alpha-Al2O3 (space group R-3c), C on O's site next to N on O's site, charge +2, spin 1/2, about C1 symmetry, nucleus: Al with 4 O at 1.78 to 2.06 Å, 1 N at 1.97 Å and 1 C at 2.14 Å, 2.14 Å from the atom with the most spin | hybrid DFT (HSE06) (remark: the isotropic part lacks core polarization) | ²⁷Al Fermi contact coupling A_iso -5.52 MHz | b(²⁷Al) = (A_∥ − A_iso)/2 4.39 MHz